Br8Ga2Mn (C2/m) was studied in r2SCAN+U+rVV10, where its mean Bader basin volume (Mn) equals 12.4 Å³, its mean Bader basin volume (Ga) equals 12.6 Å³ and its mean Bader basin volume (Br) equals 37.3 Å³.
AgAu7Ga2Sn2 (I4/mmm) was studied in r2SCAN meta-GGA, where its electrons per atom (filled shells, Ga 4p) equals 2.0, its band centre from the Fermi level (filled shells, Ga 4p) equals -3.47 eV, its electrons per atom (filled shells, Sn 5s) equals 1.7, its band centre from the Fermi level (filled shells, Sn 5s) equals -6.88 eV, its electrons per atom (filled shells, Sn 5p) equals 2.4 and its band centre from the Fermi level (filled shells, Sn 5p) equals -3.29 eV.
Within r2SCAN meta-GGA, Sc5Zr (Amm2) is found to have a plasma frequency of 2.06 eV, a rms Fermi velocity of 1.90 ×10⁵ m/s, a resistivity times mean free path of 23.1 ×10⁻¹⁶ Ω m², a lowest plasma frequency of 1.38 eV, a highest plasma frequency of 2.42 eV and a resistivity times mean free path along best axis of 16.7 ×10⁻¹⁶ Ω m².
Within r2SCAN+rVV10, GaScSe5Sr2 (Cmc21) is found to have an electron mass (along a) of 0.19 m_e, an electron mass (along c) of 0.38 m_e and an electron mass (along b) of 2.3 m_e.